At the HSE06 level, neutral Cᵢ in Cu₇BiO₁₂ (copper bismuth oxide) in Im-3 (40-site supercell) shows a DOS near E_F (about ±0.4 eV) of 0.183 states/eV per atom.
At the HSEsol level, neutral v_V in Ti₂VC₂ (titanium vanadium carbide) in C2/m (30-site supercell) (remark: doubtful: the average over energy may be far from the value at the Fermi level itself, and can even change the other way) shows a DOS near E_F (about ±0.4 eV) of 0.365 states/eV per atom.
At the r2SCAN+SOC level, Mg substituting for In in Hf3Ti2In3 in P63/mcm (16.7% Mg) shows a DOS near E_F (about ±0.4 eV) of 1.094 states/eV per atom.
According to WC, Bi_Sb in Hf₆InSb (hafnium indium antimonide) in Pm-3 (1 out of 4) has a DOS near E_F (about ±0.4 eV) of 1.095 states/eV per atom.
At the r²SCAN level, Zn_V in A15 V₃Pd (with 4.17% zinc) shows a DOS near E_F (about ±0.4 eV) of 1.140 states/eV per atom.
According to r²SCAN, Mn_Fe in Fe₂Co₃Pt₄ intermetallic in C2/m (with 25% manganese) has a DOS near E_F (about ±0.4 eV) of 0.558 states/eV per atom, a DOS spin polarization near E_F of -50.11 %, a net magnetic moment of the simulation cell (spin only) of 28.12 μB and a maximum local spin moment of 3.905 μB.
At the r²SCAN level, neutral V_Cu (site 1 of 2) in Ag₃Cu₂Al intermetallic in P3m1 (24-site supercell) shows a DOS near E_F (about ±0.4 eV) of 0.272 states/eV per atom.
According to r2SCAN+SOC, Cd substituting for Ga in CaRh2GaGe in I4mm (1 in 5) has a DOS near E_F (about ±0.4 eV) of 0.398 states/eV per atom.